formula	symmetry	case	functional	remark	result
Ga$_{3}$BN$_{4}$	P-43m, cubic	-	RPA@r²SCAN	-	formation energy -0.6 eV per atom
InGeGaTe$_{3}$	Fmm2, orthorhombic	-	GGA-PBEsol	doubtful: the k-mesh, or the interpolation on it, may be too coarse	volume 27 Å³ per atom
MoNbAs$_{4}$	P2/m, monoclinic	-	r²SCAN	-	formation energy -0.4 eV per atom
(11-20) AlAgZr surface	P-6m2, hexagonal	film thickness 11.2 Å	HSE	-	density of states within about 0.2 eV of the Fermi level 0.649 states/eV per atom
D019 Co$_{3}$Mo	P6$_{3}$/mmc, hexagonal	substitutional Cu on the Mo site, Cu doping level: 25%	PBEsol+DMFT	-	largest lasting moment of a d shell in the paramagnet 0.469 μB; largest instantaneous moment of a d shell 1.770 μB
Zn$_{6}$Pt$_{5}$	Immm, orthorhombic	neutral vacant Zn site (13-fold site), zinc-rich, 33 atoms/cell	optB88-vdW	doubtful: it includes the strain energy of another functional's geometry	formation energy 1.6 eV
Al$_{2}$NiRu$_{2}$	I4mm, tetragonal	neutral Al-on-Ru antisite (next to 8 Al, 1 Ni and 5 Ru), 25-atom simulation cell, with respect to the elemental phases	GGA-PBEsol	-	formation energy 0.3 eV
Nb$_{5}$B$_{2}$As	Fmmm, orthorhombic	neutral B-on-As antisite, 32-site supercell	r²SCAN-L	-	density of states within about 0.4 eV of the Fermi level 0.339 states/eV per atom
Zn$_{5}$Cd$_{3}$S$_{2}$Te$_{6}$	Cm, monoclinic	substitutional Ga on the Cd site (next to 1 S and 3 Te), site fraction 1/6	HSE	doubtful: it includes the strain energy of another functional's geometry	substitution energy 1.1 eV
(010) Cu$_{5}$CoTi$_{6}$ surface	Cmm2, orthorhombic	film thickness 12.9 Å	EAM (force field)	-	surface energy 1.5 J/m²
(001) PtSrGe surface	P2$_{1}$3, cubic	film thickness 13.2 Å	r²SCAN+D3(BJ)+SOC	-	surface energy 1.3 J/m²
Al$_{3}$Ga$_{5}$Sb$_{8}$	Cmm2, orthorhombic	-	PBE0	-	computed widest gap near the Fermi level 1.627 eV; computed gap between filled and empty levels 1.627 eV